Computed values

We ran HSE06 on P on In's site in bixbyite In2O3 (space group Ia-3) (C2-symmetric In site, charge +2) and found that its distance between P and its 2 nearest O neighbours is 1.55 Å, its stretching force constant between phosphorus and each of its 2 nearest oxygen atoms is 27.9 eV/Å², its distance from P to each of its 3rd to 4th closest O neighbors is 1.58 Å, its spring constant for stretching between phosphorus and the 3rd to 4th closest oxygen atoms is 21.6 eV/Å², its P–O distance (5th to 6th nearest O atoms) is 2.85 Å and its bond-stretching force constant k between P and its 5th through 6th closest O atoms is -1.9 eV/Å².